Computed values

When a neutral bromine-on-chlorine antisite (site 2 of 2) in a sheet of Zr$_{4}$N$_{4}$Cl$_{3}$Br (cell size N$_{atoms}$ = 36) is calculated with r2SCAN+D3(BJ) (remark: doubtful), the E$_{vac}$ − E$_{CBM}$ is 4.6 eV. When a substitutional lanthanum impurity at the strontium site in intermetallic SrPd$_{5}$ (P6/mmm, #191) (substituted fraction x = 1/6) is calculated with AM05 (remark: doubtful: it includes the strain energy of another functional's geometry), the substitutional energy is -1.4 eV. When the GaTlPAs(11$\bar{2}$0) surface (R3m, #160) (8.3-Å-thick slab) is calculated with DFT-LDA, the surface energy γ is 0.6 J m-2. When the (10-10) surface of ZrN (P63/mmc) (8.2 Å film) is calculated with PET-OMAD-S (machine-learned potential), the surface energy γ is 2.1 J m-2. We ran vdW-DF-cx on a substitutional silicon impurity at the gallium site (next to 2 Ga and 10 Pt) in intermetallic Pt$_{5}$Ga$_{3}$ (Cmmm, #65) (substituted fraction x = 1/12) (remark: doubtful: it includes the strain energy of another functional's geometry) and found that its substitutional energy is 0.6 eV. When the (001) facet of hafnium titanium carbide Hf$_{2}$TiC$_{3}$ (Immm, #71) (14.3-Å-thick slab) is calculated with r²SCAN, the E$_{vac}$ − E$_{F}$ is 3.4 eV. When the (100) facet of gallium aluminum arsenide GaAl$_{2}$As$_{3}$ (I$\bar{4}$m2, #119) (4.0-Å-thick slab) is calculated with GGA-PBEsol, the ionization potential is 5.5 eV. When a neutral P vacancy in Al4PAs3 (Pmm2) (32-atom cell) is calculated with r²SCAN, the average outward breathing displacement of the defect's nearest neighbours is -0.176 Å and the maximum change in position of a host atom is 0.266 Å. We ran r2SCAN+rVV10 on a neutral interstitial hydrogen atom in iron niobium sulfide FeNbS$_{4}$ (P$\bar{6}$m2, #187) (cell size N$_{atoms}$ = 24) and found that its electronic DOS in a window of about ±0.4 eV centered on the Fermi energy is 0.442 states/eV per atom, its spin polarisation of the electronic states near the Fermi level is -15.23 %, its net magnetic moment of the simulation cell (spin only) is 11.29 Bohr magnetons and its largest local magnetic moment (spin contribution) is 2.973 Bohr magnetons. We ran HSE on the Zn$_{5}$S$_{3}$SeTe(100) surface (Imm2, #44) (3.9-Å-thick slab) and found that its calculated min. direct gap is 2.775 eV. We ran EAM (force field) on the hcp nickel(10$\bar{1}$0) surface (P6$_{3}$/mmc, #194) (8.6-Å-thick slab) and found that its surface energy γ is 1.7 J m-2. Experiment gives Ni (Fm-3m) a mean surface energy of 1.94 J/m² (at melting point, in vacuum, zero creep). We ran MACE-MPA-0 (machine-learned potential) on a neutral missing sulfur atom (site 1 of 4) in HfSSe (P3m1, #156) (36-atom supercell, elemental reference states) (remark: doubtful: it includes the strain energy of another functional's geometry) and found that its E$_{f}$ is 3.2 eV.